First-principles data

- Al(CH3CH(CH2)CH3)2I adsorbed on Al/Cu-terminated η2-CuAl(001) (axes b < c < a): rev-vdW-DF2 minimum adsorbate–surface Al–Cu distance 2.36 angstrom, shortest aluminum-aluminum bond from adsorbate to surface 2.71 angstrom, minimum adsorbate–surface C–Al distance 2.15 angstrom, minimum adsorbate–surface I–Al distance 2.81 angstrom, maximum Al-C bond length within the adsorbate 2.35 angstrom, maximum C-C bond length within the adsorbate 1.55 angstrom
- Al(CH3CH(CH2)CH3)Cl adsorbed on Al/Cu-terminated θ-CuAl2(101): rev-vdW-DF2 minimum adsorbate–surface Al–Cu distance 2.38 angstrom, shortest aluminum-aluminum bond from adsorbate to surface 2.78 angstrom, minimum adsorbate–surface Cl–Al distance 2.78 angstrom, d(Al–C) in the adsorbate 1.97 angstrom, maximum C-C bond length within the adsorbate 1.54 angstrom, d(Al–Cl) in the adsorbate 2.23 angstrom